Simulation summary

According to DFT-PBEsol, PtRu2 in P63/mmc has a density of states within about 0.2 eV of the Fermi energy of 1.147 states/eV per atom, a direction-averaged Drude plasma frequency of 7.154 eV, a ħω_p,ab of 7.449 eV, a free-carrier plasma energy in the c direction of 6.522 eV, an orientation-averaged ρλ product of 5.059 10⁻¹⁶ Ω m² and an in-plane ρ0 × λ (⊥ c) of 4.897 10⁻¹⁶ Ω m².
According to DFT-r2SCAN, LaGa3 in Pm-3m has a mean atomic volume of 22 Å^3/atom.
At the DFT-r2SCAN level, ordered PbS0.25Se0.25Te0.5 in Pmm2 shows a calculated bandgap energy of 0.7 eV.
At the DFT-PBEsol level, CNb2 in P-3m1 (pressurized to 3 GPa) shows a calculated bandgap energy of 0.0 eV. In experiments on NbC0.5 (alloy, orthorhombic) at ambient pressure, the band gap is 0 eV (a metal, no gap).
According to GFN1-xTB (tight binding), NbS7SeW3 in P3m1 ([11-20] axis strained uniaxially by -0.8%) has a mean atomic volume of 17 Å^3/atom.
According to PET-OMat-S (machine-learned potential), Co2Sr in Fd-3m has a polycrystalline P-wave velocity of 3.691 km s⁻¹, a polycrystalline transverse sound velocity of 1.575 km s⁻¹ and a ΘD (elastic) of 204.9 K.
At the rigid-ion Morse (force field) level, Sc2TiSiO7 in Cm (+0.5% uniaxial strain along [100]) shows a mean atomic volume of 13 Å^3/atom.
According to DFT-PBE, SnSiO4 in R-3m has an E_f of -1.8 eV/atom.
At the DFT-PBE level, PbS2 in I4/mcm (biaxial ε∥ = -0.5%, (100) plane) shows a calculated bandgap energy of 0.0 eV.
According to DFT-PBEsol, O4SbSc in I-4 has a mean atomic volume of 26 Å^3/atom.
At the DFT-PBE level, ordered TiGe0.5Si1.5 in C2 shows a density of states within about 0.2 eV of the Fermi energy of 0.377 states/eV per atom.
At the DFT-PBEsol level, cubic perovskite O3PbZr (same cell size and shape as BaZrO3) shows a lowest zone-centre optic mode frequency (negative when imaginary) of -131.0 cm-1, a mean high-frequency relative permittivity of 6.984, a mean long-wavelength refractive index of 2.643 and an optical anisotropy Δn (ne − no) of 0.000. In the lab, unstrained O3PbZr (Pbam) shows an electronic permittivity of 4.8 and a refractive index of 2.18 (at 589 nm, middle principal value).